Simulation summary

formula; space group; method; result
Sn2Ge6SeS3Te4; Pm, No. 6; r²SCAN; calculated bandgap energy 0.37 eV
Ta2WMoSe8; P3m1, No. 156; r2SCAN+D3(BJ); density of states within about 0.4 eV of the Fermi energy 0.339 states/eV per atom